Computed values

With GGA-PBE, we obtain for AlB2-type NbB₂ an average DOS within approximately ±0.2 eV of the Fermi level of 0.340 states/eV per atom and an avg. Fermi velocity vF of 8.167 10⁵ m/s.
Calculations on C15 YAl₂ (using the LuAl₂ cell parameters) with r²SCAN (remark: without LO-TO splitting) yield a highest optical phonon frequency at Γ of 431 cm⁻¹.
Calculations on Sc₂AlN₃ (space group P3̄m1, #164) (+0.8% strain applied along the [0001] axis) with GGA-PBEsol yield a strain energy per atom of 0.863 meV atom⁻¹ and a σ_uniaxial (tensile > 0) of 3.598 GPa.
With SevenNet-0 (machine-learned potential), we obtain for Rb4Pd3Ni3S8 (space group C2) (remark: without LO-TO splitting) a highest optical phonon frequency at Γ of 343 cm⁻¹.